Compound & Space group & Theory & Remark & Volume [Å³ per atom] \\
\hline
Co2Pt2Ni3 & P-1 & EAM (force field) & - & 12 \\
orthorhombic LaCe3In2Ge4 & Amm2, #38 & MACE-MPA-0 (machine-learned potential) & - & 25 \\
rhombohedral CdGaAsSe & R3m, #160 & HSE & - & 26 \\
orthorhombic Be3ZnTe2S2 & Cmm2, #35 & WC & - & 19 \\
tetragonal Rb2TlCl5 & I4mm, #107 & r²SCAN & - & 34 \\
rhombohedral Y2Hf2Ir3 & R-3m, #166 & GGA-PBEsol & - & 20 \\
MgTi4N5 & Immm & SevenNet-l3i5 (machine-learned potential) & - & 10 \\
orthorhombic Zr2S & Cmcm, #63 & GGA-PBEsol & - & 20 \\
orthorhombic Mg2In4AlZnSn4 & I222, #23 & PET-MAD-S 1.6 (machine-learned potential) & - & 25 \\
orthorhombic AuAg4Al & Cmmm, #65 & PET-OMat-S (machine-learned potential) & - & 17 \\
Zr3Ru3Ge2Si & P-62m & r²SCAN & - & 16 \\
rhombohedral MgY3N & R-3c, #167 & SevenNet-l3i5 (machine-learned potential) & doubtful & 23 \\
TiNb4 & C2/m & r²SCAN & - & 18 \\
orthorhombic MoIrAl & Imma, #74 & r²SCAN+SOC & - & 15 \\
monoclinic Au2HgSiSTeSe2 & Cm, #8 & r²SCAN & doubtful: it relaxed to a cell whose proportions differ from the given one's by over 8% & 26 \\
tetragonal Na2HgSnSe4 & I-42m, #121 & HSE & - & 26 \\